DFT results

With r2SCAN+rVV10, we obtain for the band of the Si-O stretch of OH bonded to Si (mixed with the motion of the slab's own bonds; the higher in wavenumber of 2 such; one mode per cell) at the reacting site before the step O-H* + SiCl4 → O-SiCl3* + HCl on a-SiO2 (4.1 OH/nm²) (1.5 nm² supercell) (remark: not checked against measurements; one small patch, and a learned potential made the glass) an infrared intensity (per cell, field normal to the surface) of 59 km/mol. With r2SCAN+rVV10, we obtain for the reaction AsH3(g) → AsH2* + H* (dissociative adsorption) at two neighbouring top atoms (bare Si and bare Si) on otherwise H-covered Si(111) (1.15 nm² cell) a As-Si distance at the transition state (a bond that the reaction forms) of 2.40 Å, a H-Si distance at the transition state (a bond that the reaction forms) of 2.48 Å, a As-H distance at the transition state (a bond that the reaction breaks) of 1.55 Å and a lower bound on the transition state's imaginary frequency of 46 cm-1. Calculations on an O atom (bonded to 2 In and 1 Ga; 1.79 Å from the defect) at an O vacancy holding two H (charge +2; as one H on metal and a hydroxyl; the missing O was bonded to 3 In and 1 Zn; nearest metals In at 2.1 Å, In at 2.1 Å, In at 2.6 Å, Zn at 2.7 Å and Ga at 3.2 Å) in amorphous InGaZnO4 (cooled at 3 K/ps) with r2SCAN (remark: not checked against measurements; a learned potential made the glass; without the cell's charged background, about 0.2 eV higher per unit of positive charge; with the core hole its sign may differ) yield an initial-state O 1s binding-energy shift (relative to its element's mean in the defect-free film) of 0.05 eV and an initial-state O 1s binding-energy shift (relative to the same atom without the defect) of 0.40 eV. Calculations on a Zn atom (bonded to 3 O; to 4 O without the defect; 2.58 Å from the defect) at an O vacancy (charge 0; the missing O was bonded to 2 In and 2 Zn; nearest metals In at 2.0 Å, In at 2.2 Å, Zn at 2.6 Å, Zn at 3.1 Å and In at 3.7 Å) in amorphous phase of In-Ga-Zn-O with 2:1:2 cation stoichiometry with r2SCAN (remark: such values missed their lab check; a learned potential made the glass; it may ionize in a larger cell; the sign means little, as η is near 1) yield a quadrupole coupling C_Q of ⁶⁷Zn of -44.4 MHz and a field-gradient asymmetry η of 0.98. With r2SCAN, we obtain for cubic carbon (C) (Fd-3m, no. 227) (shear plane (001), shear direction [110], remaining stresses zero) (remark: not checked against measurements; approximate; only a few wavevectors were tested) a true stress at the first instability (an elastic one) of 92.8 GPa and an engineering shear strain at the first instability of 20.5 %. With PBEsol, we obtain for cerium-doped HfO2 in the polar Pca2_1 phase, Ce on 6.25% of cation sites (ε = +3% (biaxial), (111) film, Hf30Ce2O64 SQS supercell, uniform P reversal, spacer and polar layers trading places) (remark: not checked against measurements) a switching barrier of 40.9 meV per formula unit, an energy of the reversed state relative to the start, with the dopants left in place of 0.0 meV per formula unit and a spontaneous polarization (half the charge switched along c) of 42.9 μC/cm². With r2SCAN, we obtain for oxygen vacancy with incorporated chlorine near the interface between amorphous Al2O3 and the amorphous InGaZnO4 beneath it (a-Al2O3 side of interface 1, d = 2.0 Å) (remark: one site in one model; shallow levels aren't counted) a stable charge across the gap of amorphous InGaZnO4 of 1 e. Calculations on the third intermediate in the aqueous cleavage of the Si-Ge bond of SiH2F-GeH3 (a cluster model of SiGe) by F⁻ (3 further explicit waters, etchant at 1 mol/L, associative path; at this point: with the bond broken and a new group on the center) with ωB97M-V/SMD//B3LYP-D4 yield an intrinsic atomic orbital charge on the central Si of 1.46 e, an intrinsic atomic orbital charge on the leaving Ge of -0.36 e and a Si-O Wiberg bond order (new bond) of 0.39. With r2SCAN-D4//PBE0-D3(BJ), we obtain for the gas-phase reaction SbH2Cl → SbH + HCl (remark: not checked against measurements) a reaction enthalpy at 298 K of 145.7 kJ/mol. Calculations on the reaction MoF2* → MoF* + F* on Mo(110) precovered with 6.2 O per nm² (1.12 nm² cell) with harmonic transition-state theory on optB88-vdW//rev-vdW-DF2 (remark: the same calculation in rev-vdW-DF2 missed its lab check on clean surfaces' barriers; the layer rearranges into a higher form than its reference, and a lower one may exist) yield a log10 of the forward rate constant in s⁻¹ (200 °C) of 8.0, a log10 of the forward rate constant in s⁻¹ (300 °C) of 8.9, a log10 of the forward rate constant in s⁻¹ (400 °C) of 9.5 and a log10 of the backward rate constant in s⁻¹ (300 °C, per site at unit coverages) of 8.8. Calculations on N on O's site in amorphous In-Ga-Zn oxide (In:Ga:Zn = 1:1:4) (mean over sites) with HSE06 (remark: a learned potential made the glass; not checked against measurements, and a related check on crystals missed) yield a transition level above valence band (+1/-1) of 1.56 eV. With r2SCAN+rVV10, we obtain for Hf0.5Zr0.5O2 in the tetragonal P42/nmc structure with Pb replacing 6.25% of the cations, charge-balanced by vacancies on 3.12% of the O sites (fully relaxed, single Hf15Zr15Pb2O62 SQS) (remark: not checked against measurements; the tetragonal cell is distorted, and is tetragonal only on average) a Hill bulk modulus of 206 GPa and a Hill shear modulus of 77 GPa. Calculations on the reactant complex of the gas-phase abstraction Ir(EtCp)(chd) + H → Ir(cyclo[C(CHCH3)CHCHCHCH])(chd) + H2 (doublet; chd: 1,3-cyclohexadiene) with PW6B95-D3(BJ)//ωB97X-D3(BJ) (remark: not checked against measurements) yield an enthalpy at 298 K relative to the separated reactants of -2.1 kJ/mol. Calculations on a Si dangling bond (backed by one Ge, one O and one Si) with Sb in place of the Si near the interface of HfO2/SiO2 on Si0.75Ge0.25(001) strained to Si (0.6 Å into the Si0.75Ge0.25 from interface 1, the upper (001) face of Si0.75Ge0.25 against SiO2) with HSE06 (remark: one site in one model; not checked against measurements) yield a passivation reaction energy (negative if exothermic) exchanging atoms with rhombohedral Sb and Si (Fermi level at mid-gap of Si0.75Ge0.25) of 0.23 eV. With r2SCAN with HSE06 band edges, we obtain for Ru on Cd's site in zinc-blende CdS (F-43m) (with the pure elements as reservoirs) (remark: not checked against measurements) a formation energy with Fermi level in mid gap of 2.73 eV and a most stable charge with Fermi level in mid gap of 1 e. Calculations on a Zn atom (bonded to 4 O; to 5 O without the defect; 2.59 Å from the defect) at an O vacancy holding one H (charge +1; as H on metal; the missing O was bonded to 2 In and 2 Zn; nearest metals Zn at 2.2 Å, In at 2.2 Å, Zn at 2.6 Å, Zn at 2.6 Å and In at 2.7 Å) in amorphous phase of In-Ga-Zn-O with 5:1:6 cation stoichiometry with LAK on r2SCAN geometries (remark: such values missed their lab check; a learned potential made the glass) yield a quadrupole coupling C_Q of ⁶⁷Zn of 34.8 MHz.